DFT results

Crystal  Symmetry  System  Method  Result
Ag2In2SiSe6  Cc  -  r²SCAN+rVV10  magnetic moment 0.00 μ_B/atom
Chevrel-phase NaMo6Se8  -  -  r²SCAN  theoretical density 6.36 g/cm³; E_hull (compound itself excluded from the hull) 20 meV/atom; cohesive energy per atom 4.38 eV atom⁻¹; electronic density of states at the Fermi level N(EF) 0.58 per eV per atom
cesium pentatitanate (Cs2Ti5O11)  C2/m  gap: own, wavelength: 589, thickness: 500  r²SCAN with independent particles and r²SCANh's gap, at long wavelengths  independent-particle refractive index in the long-wavelength limit 1.99; long-wavelength birefringence in the independent-particle approximation 0.117
HfTi2N  Cmmm  (021) surface  r²SCAN  work function 3.49 eV
HgZn2Te3  Cc  -  r²SCAN  mean atomic volume 30.6 Å^3/atom
Rb2Mn3O4  Ibam  temperature: 300  Boltzmann equation in the hybrid HSE06  mean relative phonon linewidth at 300 K (HSE06) 5.6 %; relative weight of the Wigner coherence term in κ_lat at 300 K (BTE with the HSE06 hybrid functional) 24.45 %
cobalt monoboride (CoB)  Pnma  -  r²SCAN  magnetic moment 0.00 μ_B/atom
magnesium thioindate (MgIn2S4)  Fd-3m  -  DD-RSH-CAM with spin-orbit coupling  calculated energy gap 3.32 eV
La2Be2O5  C2/c  -  r²SCAN  formation energy from the elements -3.36 eV atom⁻¹
Zr8C3N4  C2/m  (010) surface  r²SCAN  surface energy per unit area 1.67 J/m2
MnRhZn6  P4/mmm  (113) surface  r²SCAN  work function 4.42 eV
BaSrCuSi  R3m  -  r²SCAN  electrical resistivity of a square nanowire 8 nm wide at 300 K (r2SCAN, with any SOC correction) 54.0 μΩ-cm; Drude scattering time τ at 300 K 14.4 fs; phonon contribution to the resistivity at 77 K from Ziman's formula with the r2SCAN functional and any spin-orbit coupling (SOC) correction 7.59 μΩ-cm; r2SCAN plasma frequency 2.79 eV; temperature coefficient of the phonon-limited resistivity at 300 K (r2SCAN, with any spin-orbit correction) 0.359 % per K; r2SCAN electrical resistivity anisotropy ratio (max/min, including any SOC correction) 3.16
Mg3PtAl3Ge2  P-62m  -  GGA-PBEsol  mean atomic volume 17.4 Å^3/atom
P2Te2O9  Cc  -  G0W0 from r²SCAN, before the exciton  calculated Eg (G0W0, no excitonic correction) 6.11 eV
Th3UN6  R-3  -  r²SCAN  magnetic moment 0.00 μ_B/atom
barium magnesium tetrafluoride (BaMgF4)  Cmc2_1  -  r²SCAN  electronic dielectric permittivity εel (r2SCAN meta-GGA) 2.23